Computed values

Interstitial H next to interstitial N in monoclinic HfO2 (space group P21/c) (charge -1, spin 1/2, about C1 symmetry, nucleus: Hf with 7 O at 2.12 to 2.30 Å, 1 N at 2.21 Å and 1 H at 2.45 Å, 2.21 Å from the atom with the most spin) was studied in r²SCAN on HSE06 geometries (remark: this charge is never the stable one; the isotropic part lacks core polarization), where its isotropic ¹⁷⁷Hf hyperfine coupling a equals -23.1 MHz and its axial ¹⁷⁷Hf hyperfine coupling b (A∥ = a + 2b) equals -0.53 MHz.